First-principles data

r²SCAN predicts that ordered Rh2Hg0.5Zn0.5Te (P4mm) has a net spin moment of 0.00 μB/atom.

HSE06 predicts that BrPSSeZn4 (I-4) has a net spin moment of 0.00 μB/atom.

r²SCAN gives Ca2N3U (C2/m) a net spin moment of 0.00 μB/atom.

r2SCAN+rVV10 predicts that In5Se7 (R-3) has a net spin moment of 0.00 μB/atom.